Computed values

DFT (r2SCAN) run on a-InGaZnO4 model prepared by cooling at 3 K/ps, Ga atom (bonded to 4 O; 2.16 Å from the defect) at an O vacancy (charge +2; the missing O was bonded to 1 In, 1 Ga and 1 Zn; nearest metals Ga at 2.2 Å, In at 2.3 Å, Zn at 2.3 Å, Zn at 2.7 Å and Zn at 3.2 Å) (remark: not checked against measurements; a learned potential made the glass; without the cell's charged background, about 0.2 eV higher per unit of positive charge; with the core hole its sign may differ) finished: initial-state Ga 1s binding energy relative to the average for gallium in the defect-free film = 0.67 eV, Ga 1s binding energy shift without final-state effects, relative to the same atom in the absence of the defect = 0.67 eV